| crystal | space group | theory | theoretical lowest direct bandgap [eV] |
|---|---|---|---|
| PbSn3Te4 | Pm-3m | DFT-HSE06 | 0.21 |